Simulation summary

crystal	system	method	remark	energy of segregation from the same kind of site in bulk Al$_3$Sc to the most stable site (negative if bound) [eV]
Ti at the Al site of the Σ11 (113) symmetric tilt grain boundary about [1-10] in L1₂ Al$_3$Sc	0.9 solute atoms per nm²	RPBE	not checked against measurements	-0.19